Computed values

r2SCAN meta-GGA gives AlTa₃Zr₂ in #65 a ρ_calc of 10.88 g cm⁻³, an avg. NN distance rNN of 2.883 Å, an a of 3.775 Å, a b lattice parameter of 13.38 Å, a c lattice constant of 4.549 Å and a mean nearest-neighbour (NN) distance of tantalum for a coordination number of 8 of 2.939 Å.